monoclinic Li2CoCrO4 (P2/m), nickel dopant on a cobalt site, 1 in 8
functional: HSE06
M_tot per cell: 1 μ_B
maximum local spin moment: 2.816 μ_B

monoclinic RuBiAs (P21/c), (010) facet, 9.7 Å film
functional: HSE06
DOS near E_F (about ±0.2 eV): 0.274 states/eV per atom

tetragonal Ca5Au4In (P4/mmm), (110) facet, 10.1 Å film
functional: r²SCAN
DOS near E_F (about ±0.2 eV): 0.626 states/eV per atom

monoclinic BaCF (C2/m), (010) facet, 6.5 Å film
functional: r²SCAN
E_vac − E_CBM: 0.65 eV

tetragonal HfNbSn (I4/mmm)
functional: GGA-PBEsol
K_0: 137 GPa

monoclinic CsVS2 (C2/c)
functional: MS1
remark: doubtful: it includes the strain energy of another functional's geometry
formation enthalpy: -1.25 eV atom⁻¹

orthorhombic HfPdGa2 (Pnma), (100) facet, 13.0 Å film
functional: r2SCAN+SOC
remark: doubtful: it includes the strain energy of another functional's geometry
surface energy γ: 1.87 J/m^2

Hf2CrSi2 (P4/mbm), Cu substituting for Cr, 1 in 6
functional: HSE06
DOS near E_F (about ±0.4 eV): 0.293 states/eV per atom

V8Sn, (101) film, about 12 Å thick ({310} on the underlying cubic axes)
functional: HSE06
remark: doubtful: this k-mesh is coarse for a metal
work function φ: 3.61 eV

CoPt3Ni3, (010)-oriented slab, about 7 Å thick (on the ordered crystal's own axes), with Pd for the outermost Pt
functional: BLYP
work function φ: 4.55 eV

Rh3InPbS2 (R-3m), neutral Rh-on-S antisite, 28-atom cell, from the pure elements
functional: GGA-PBEsol
energy of formation: 2.88 eV

Y2CI2 (R-3m), sheet, 1 layer
functional: LDA
m_h* (harmonic average over directions): 0.320 m_e

tetragonal aluminum antimonide (AlSb) (P42/mnm), (101) facet, 11.3 Å film
functional: GGA-PBEsol
IP: 4.96 eV
experiment: AlSb (F-43m): ionisation energy 5.2 eV

tetragonal Ni6SiS2 (I4mm), aluminum dopant on a silicon site, 1 in 4
functional: HSE06
substitutional energy: -0.34 eV

La3NbO7 (Pnma)
functional: HSE06
calculated widest band gap in the vicinity of the Fermi level: 4.622 eV
calculated highest occupied to lowest unoccupied eigenvalue gap: 4.622 eV
experiment: La3NbO7 (phase not stated): band gap 3.9 eV (powder)

monoclinic Ge11C (C2)
functional: r²SCAN
separation of the closest pair of atoms: 2.078 angstrom

trigonal Ta2TiC3 (P-3m1), neutral titanium-on-tantalum antisite (site 1 of 2), 48-atom cell
functional: r2SCAN+SOC
DOS near E_F (about ±0.4 eV): 0.296 states/eV per atom

orthorhombic ordered GaAs0.5Sb0.5 (Pmn21), aluminum dopant on a gallium site (site 3 of 4), 1 in 16
functional: r²SCAN
substitutional energy: -0.18 eV

TiSn4S5Se5, neutral missing selenium atom (site 1 of 5) in a sheet, 30-atom cell
functional: HISS
IP: 6.19 eV

hexagonal La2CuZnSi2 (P-6m2)
functional: optPBE-vdW
remark: doubtful: it includes the strain energy of another functional's geometry
formation enthalpy: -0.62 eV atom⁻¹

tetragonal RuRh2Pd (P4/mmm), cobalt dopant on a ruthenium site, 1 in 8
functional: HSE06
remark: doubtful: the cells may be in different spin or electronic states, so their differences needn't come from the stated change
DOS near E_F (about ±0.4 eV): 0.772 states/eV per atom

orthorhombic Pt4In (Imma)
functional: r2SCAN+D3(BJ)-ATM+SOC
calculated band gap: 0.00 eV

Cs2MgBr4 (I4/mmm), (100) surface, 13.4 Å film
functional: r²SCAN
IP: 5.69 eV

CaPtN (P42/mmc), neutral Ca vacancy, 24-atom cell, from the pure elements
functional: r²SCAN
energy of formation: 3.87 eV